- 3C-SiC, interstitial P, net charge +5 e: PBEsol (partly with r2SCAN force constants) + T-matrix (remark: not checked against measurements; the defect's scattering is probably a little low; a weak resonance can come from the cell's size) resonance frequency for phonon scattering 4.4 THz